monoclinic gallium aluminum antimonide GaAl₂Sb₃ (Cc)
functional: r²SCAN with spin–orbit coupling
remark: The undoped crystal's own electrons and holes change the coefficient by 10 μV/K or more up to 10¹⁸ per cm³ at 900 K, and the second set's often at heavier doping and lower temperature too. Those values hang on the gap, and on giving electrons and holes the same relaxation time. r2SCAN usually makes a gap too narrow. HSE06 gives these bands a gap of 1.35 eV
thermopower S (undoped, best-conducting direction, 600 K): -307 μV K⁻¹
thermopower S (undoped, best-conducting direction, 900 K): -216 μV K⁻¹
S (undoped, second-best conducting axis, 600 K): -76 μV K⁻¹
S (undoped, second-best conducting axis, 900 K): -67 μV K⁻¹
thermoelectric power of the undoped crystal along its least conducting principal axis at 600 K: -109 μV K⁻¹
thermoelectric power of the undoped crystal along its least conducting principal axis at 900 K: -62 μV K⁻¹

monoclinic iron selenide Fe₂Se₃ (C2/m)
functional: r2SCAN meta-GGA
average phonon frequency: 135 1/cm
Debye temp. (from avg. phonon frequency): 259 K
largest gap in the vibrational density of states (VDOS): 0 1/cm
zero-point vibrational energy (ZPVE): 25.1 meV atom⁻¹
heat capacity per unit mass at constant volume and 298 K: 0.344 J/g·K

cubic hafnium cobalt silicide Hf₆Co₁₆Si₇ (Fm3̄m)
functional: r2SCAN meta-GGA
mean vibrational wavenumber of the Hf sublattice: 124 1/cm
mean vibrational wavenumber of the Co sublattice: 236 1/cm
mean vibrational wavenumber of the Si sublattice: 338 1/cm

Bi2OS2 (Cmc21)
functional: r2SCAN meta-GGA
average ħω_LO: 35 meV